Simulation summary

crystal; space group; functional; formation energy from the elements [eV atom⁻¹]
PuS3Th2; C2/m, monoclinic; r²SCAN; -2.08
Li3Mg2PaSe6; C2/m; r²SCAN; -1.52
CoLaO6PbSb; Pc, monoclinic; r2SCAN+U; -2.11
GaMgSn2; Cmmm, orthorhombic; r²SCAN; 0.07
NiO9Rh2Sr3; P-3m1, trigonal; r2SCAN+U; -1.91
Mn4Zn2CN; P-3m1; r²SCAN; -0.22
Bi5Ca2Sn; Imm2, orthorhombic; r2SCAN+rVV10; -0.40
K3Cu2PdBr9; P-3m1; r2SCAN+U+rVV10; -1.04
CrCuS4Ti; Pnma, orthorhombic; r²SCAN; -1.09
Cs3PaPu2Se6; C2/m; r2SCAN+rVV10; -1.76
Ca2CeCl8Rb; P2/m, monoclinic; r2SCAN+U; -2.59
Co2GeV; P63/mmc, hexagonal; r²SCAN; -0.12
Tl2Co3AcF12; R-3; r2SCAN+U; -2.71
CGaTeY4; Cmcm, orthorhombic; r²SCAN; -0.80
Ba2IrPd3Sb4; P-4m2, tetragonal; r²SCAN; -0.77
CoMnTiV; F-43m, cubic; r²SCAN; -0.18